At the PBEsol level, trigonal GeHgS$_{2}$ (P3m1, #156) shows a lowest optical phonon at the zone centre (negative if imaginary) of 16.42 cm⁻¹.